First-principles data

## ordered Ga₀.₅ScAl₀.₅BN₃ [Cm, No. 8]
DFT-PBE results
remark: doubtful
conduction-band effective mass: 1.13 m_e